* AlYGe2O7 in #5, point defect V_Ge^0, vs. pure elements, 33 atoms/cell: DFT-HSE06 E_form 11.4 eV
* vanadium molybdenum gallium carbide (VMo3Ga2C2) in #156, point defect Vac_Mo^0 (site 2 of 3), vs. pure elements, 32 atoms/cell: optB88-vdW (remark: doubtful: it includes the strain energy of another functional's geometry) E_form 0.9 eV
* GeSi5 in #21, point defect V_Si^0 (site 1 of 7), silicon-rich, 48 atoms/cell: MS-PBEl (remark: doubtful: it includes the strain energy of another functional's geometry) E_form 4.1 eV
* barium strontium aluminum oxide (BaSrAl4O8) in #44, point defect V_O^0 (site 3 of 3), vs. pure elements, 28 atoms/cell: DFT-r2SCAN E_form 6.7 eV
* SnTi4N2O in #187, point defect V_Ti^0 (3-fold site), vs. pure elements, 32 atoms/cell: SevenNet-0 (machine-learned potential) E_form 2.4 eV
* TlZnCl3 in Cc, neutral Cl vacancy (site 3 of 3), 30-atom cell, from the pure elements: DFT-r2SCAN E_form 3.8 eV
* intermetallic Mg9In2Al in #123, point defect N_i^0, vs. pure elements, 48 atoms/cell: MACE-MPA-0 (machine-learned potential) E_form -0.9 eV
* Hg2Cd2SSe3 in #6, point defect V_Hg^0 (next to 4 Se), vs. pure elements, 32 atoms/cell: PET-OMAD-S (machine-learned potential) E_form 2.2 eV
* intermetallic NbPd14Au in #123, point defect V_Pd^0 (site 2 of 5), vs. pure elements, 32 atoms/cell: DFT-HSE06 (remark: doubtful: it includes the strain energy of another functional's geometry) E_form 1.3 eV
* intermetallic YRuZn2 in #139, point defect V_Zn^0, vs. pure elements, 32 atoms/cell: WC (remark: doubtful: it includes the strain energy of another functional's geometry) E_form 1.1 eV
* GdAu2In in Fm-3m, neutral Gd-on-In antisite, 32-atom cell, from the pure elements: DFT-PBEsol E_form -0.3 eV
* Mg5Zn4Al4 in P-1, neutral Mg vacancy (4-fold site), 26-atom cell, from the pure elements: DFT-HSE06 (remark: doubtful: it includes the strain energy of another functional's geometry) E_form 0.7 eV
* barium copper bismuth oxide (Ba2CuBiO6) in #139, point defect V_Bi^0, vs. pure elements, 40 atoms/cell: revTPSS (remark: doubtful: it includes the strain energy of another functional's geometry) E_form 7.4 eV
* Pt4TiSe8Te2 in #156, point defect Se_Pt^0 (site 3 of 4), vs. pure elements, 45 atoms/cell: rVV10 E_form 1.6 eV
* In5GaP5As in P3m1, neutral Ga vacancy, 48-atom cell, from the pure elements: DFT-PBEsol (remark: doubtful) E_form 4.0 eV
* intermetallic Nb4Mn5Al in #123, point defect V_Mn^0 (next to 6 Mn and 8 Nb), vs. pure elements, 40 atoms/cell: DFT-r2SCAN (remark: doubtful) E_form 1.6 eV
* intermetallic Mn3Ir in #221, point defect V_Mn^0, manganese-rich, 32 atoms/cell: MACE-MPA-0 (machine-learned potential) E_form 1.9 eV
* GaAlPAs in P3m1, neutral Al-on-P antisite, 36-atom cell, from the pure elements: DFT-r2SCAN E_form 4.2 eV
* zirconium molybdenum boride (Zr2MoB6) in #191, point defect V_B^0, vs. pure elements, 27 atoms/cell: SCAN+rVV10 (remark: doubtful: it includes the strain energy of another functional's geometry) E_form 1.8 eV
* scandium tin oxide (Sc3SnO) in #221, point defect V_O^0, vs. pure elements, 35 atoms/cell: DFT-PBEsol E_form 5.9 eV
* Ca2Au4AgAl3 in P-4m2, neutral Ca vacancy, 30-atom cell, from the pure elements: DFT-PBEsol E_form 3.2 eV
* Sb2STe2 in Cm, neutral S vacancy (6-fold site), 30-atom cell, from the pure elements: mBEEF (remark: doubtful: it includes the strain energy of another functional's geometry) E_form 1.4 eV
* intermetallic Ag12InSn3 in #123, point defect V_Ag^0 (site 4 of 5), vs. pure elements, 32 atoms/cell: PET-OMat-S (machine-learned potential) E_form 0.4 eV
* lanthanum yttrium selenide (La6YSe8) in #139, point defect V_Se^0 (6-fold site), vs. pure elements, 30 atoms/cell: PET-OMat-S (machine-learned potential) E_form 4.8 eV